GdV<sub>2</sub>B<sub>6</sub> in Immm; DFT-PBE; K<sub>0</sub> 218 GPa
Na2SiO3 in Cmc21; r2SCAN0; calculated lowest direct bandgap 7.22 eV; mass density 2.70 g cm⁻³; energy above the convex hull of competing phases -53 meV/atom; vs experiment: density = 2.61 g/cm³ (orthorhombic, 293 K)
tantalum pentaiodide (TaI<sub>5</sub>) in P-1; DFT-HSE06; calculated lowest direct bandgap 1.84 eV
CuCo<sub>3</sub>PtCrS<sub>8</sub> in Cm; DFT-r2SCAN; average volume per atom 16.2 Å3/atom
vanadium(V) oxide (V<sub>2</sub>O<sub>5</sub>) in I4<sub>1</sub>; DFT-PBE; formation enthalpy -2.31 eV atom⁻¹; vs experiment: V2O5 (Pmmn): formation enthalpy = -1551.3 kJ/mol (298 K)
NaAg<sub>2</sub>AlF<sub>6</sub> in R-3; DD-r2SCANH with spin-orbit coupling; calculated bandgap energy 7.17 eV
Ac<sub>3</sub>BN<sub>4</sub> in R-3c; r2SCANh; formation enthalpy -1.37 eV atom⁻¹
RaTiO<sub>3</sub> in Pma2; r2SCANh; calculated bandgap energy 4.90 eV
KBaSb in P6<sub>3</sub>/mmc; an optimally tuned hybrid with spin-orbit coupling; calculated bandgap energy 0.96 eV
Tl<sub>3</sub>BiCl<sub>6</sub> in P2<sub>1</sub>/c; r2SCAN+rVV10; formation enthalpy -1.24 eV atom⁻¹
TlAuF<sub>6</sub> in P4<sub>1</sub>2<sub>1</sub>2; r2SCAN+rVV10; formation enthalpy -1.62 eV atom⁻¹
Na<sub>2</sub>CdS<sub>2</sub> in P-4m2; DFT-r2SCAN; magnetization M 0.00 μ_B/atom